Ga5Se8 [F-43m] by r2SCAN+rVV10, with independent particles => extinction coefficient κ of the film at a wavelength of 193 nm 2.39, n_film(193 nm) 2.26, thickness for OD 3 at 193 nm 43 nm
CaSnTe2 [P4/nmm] by HSE06 => calculated E_g 0.9 eV
Sr2LaGe3O9 [P-3m1] by r2SCAN+rVV10 => net spin moment 0.0 μ_B/atom
LiAu [F-43m] by HSE06 => calculated minimum vertical gap between the valence and conduction bands 2.48 eV, calculated density 6.56 g/cm3, formation energy with respect to competing phases 498 meV per atom
Cd2Ni3O8 [C2/m] by r2SCAN+rVV10 => bulk elastic modulus 169 GPa
WSiP3 [R-3m] by rev-vdW-DF2 => bulk elastic modulus 64 GPa
MgAlIrS4 [Imma] by HSE06 => calculated minimum vertical gap between the valence and conduction bands 2.64 eV, calculated band gap including spin-orbit coupling 2.46 eV
ScTa3O6 [P6_322] by r2SCAN => E_f -2.9 eV per atom